Simulation summary

1. CaNbRh2 (P4/mmm), (110) slab, 6.7-Å-thick slab: DFT-HSE06 density of states within about 0.2 eV of the Fermi level 0.572 states/eV per atom